1. pyrochlore Lu2V2O7 (space group Fd-3m), +2.4% uniaxial strain along [110]: PBEsol+U net moment 0.18 μB per atom [experiment: unstrained Lu2V2O7 (pyrochlore, Fd-3m): saturation moment per atom = 0.169 μB (4.2 K)]
2. Fe3Al2Pb (space group P-6m2): LDA net moment 0.91 μB per atom
3. Co1 N1 Ni2 Pd1 (space group P4/mmm): r2SCAN (remark: not the ground state) net moment 0.12 μB per atom
4. Co3 Cr1 Mo2 Pt3 Ta3 (space group P-1): r2SCAN (remark: doubtful) net moment 0.30 μB per atom